DFT results

| Compound | Symmetry | Method | Reflectivity for light of wavelength 450 nm [%] | Reflectivity for light of wavelength 550 nm [%] | Reflectivity for light of wavelength 633 nm [%] | Reflectivity for light of wavelength 650 nm [%] |
|---|---|---|---|---|---|---|
| TaMoZn4 | F-43m | r²SCAN | 53 | 53 | 50 | 50 |
| MgHf2Pd2 | P4/mbm | r²SCAN | 52 | 54 | 55 | 55 |